Computed values

r²SCAN+rVV10 gives W(CO)6(ads) on a-SiO2, Si-CH3 site density 4.1 /nm² (coverage 0.69 per nm², intact) (remark: one small patch, and a learned potential made the glass) a deformation energy of the surface of 0.01 eV, a deformation energy of the adsorbate of 0.01 eV, an interaction energy of the deformed adsorbate and surface of -0.58 eV and a nonlocal dispersion term of the adsorption energy of -0.40 eV.
r²SCAN+rVV10 gives Si(110) with a full top-site H termination (one H per top Si atom) after adsorbing 6.4 H per nm² (1.25 nm² cell) (remark: a rebuilt layer, which a real surface needn't reach; this method missed its lab check on level shifts) a highest occupied level of the slab's upper half (relative to vacuum) of -4.89 eV and a lowest unoccupied level of the slab's upper half (relative to vacuum) of -3.58 eV.